- Zn3SiO5 in P21, monoclinic: r²SCAN largest longitudinal piezoelectric stress coefficient 0.89 C/m², largest longitudinal piezoelectric strain coefficient 9.0 pC/N, largest longitudinal piezoelectric voltage coefficient 123.1 mV m/N, largest piezoelectric shear coefficient 13.4 pC/N, hydrostatic piezoelectric coefficient 1.2 pC/N, largest coupling of a longitudinal thickness vibration 7.3 %